Calculated properties

Formula & Method & Remark & Energy barrier for tungsten-vacancy migration parallel to [1$\bar{1}$0] [eV] & Energy barrier for tungsten-vacancy migration parallel to [11$\bar{3}$] [eV] & W SIA migration energy along [1$\bar{1}$0] [eV] & W SIA migration energy along [11$\bar{3}$] [eV] \\
\hline
W self-diffusion along the Σ11 (332)[1-10] symmetric tilt grain boundary in bcc W & RPBE & the same calculation in r2SCAN missed its lab check & 1.31 & 1.19 & 0.95 & 0.62 \\